BiSb3Se2Te4 (space group Cm, monoclinic), two-dimensional (2D) nanosheet, 2 monolayers
functional: PBE+D3(BJ)
electron effective mass: 0.09 m_0

GeSi3C3Sn (space group R3m, rhombohedral), (11-20)-oriented surface, 8.4 Å thick film
functional: r2SCAN
remark: doubtful: it includes the strain energy of another functional's geometry
E_surf: 1.03 J/m^2